Simulation summary

## trigonal NaLiCa2In2F12 (P3)
LDA results
remark: doubtful: it includes the strain energy of another functional's geometry
energy of mixing ΔE_mix (reference states: NaCaInF6 and LiCaInF6, both in space group P3): 2.946 meV atom⁻¹